Task: estimate the B3LYP-D4/C-PCM result for the second transition state in the aqueous cleavage of the In-O bond of In(OH)2(H2O)-OSn(OH)3 (a cluster model of an oxide of In, Ga, Zn or Sn, such as IGZO or ITO) by HF with H3O⁺ (3 further explicit waters, etchant at 1 mol/L, its parts already together, a path on which the metal first binds the new group; at this point: In-O breaks).
Answer: In-O distance (bond to the leaving group) 3.136 Å and magnitude of the imaginary frequency 78 cm-1

Task: estimate the PBEsol + non-self-consistent spin-orbit coupling on rescaled r²SCAN geometries result for Os (space group P63/mmc) (remark: not checked against measurements).
Answer: bulk ballistic conductance per area at 300 K (along [1-210]) 1.13 ×10¹⁵ S/m²

Q: What does ωB97M(2) with measured sublimation enthalpies and rev-vdW-DF2's formation energy of the solid give for the reaction Ru(EtCp)2(g) + [Al(CH3)2Cl]2(g) → RuAl(s) + Al(CH3)Cl2(g) + 2.12 cyclo[C(CHCH3)CHCHCHCH](g) + 7/10 H2(g) + 2.16 CH4(g) (remark: the same calculation in ωB97M-V missed its lab check)?
A: The reaction enthalpy at 298 K is 2.68 eV.

Task: estimate the PBE0-D3(BJ) result for the gas-phase reaction CHCCHCHCCH → CHCCHCCCH + H.
Answer: reaction enthalpy at 298 K 405.1 kJ/mol and reaction entropy at 298 K and 1 bar 136 J/(mol K)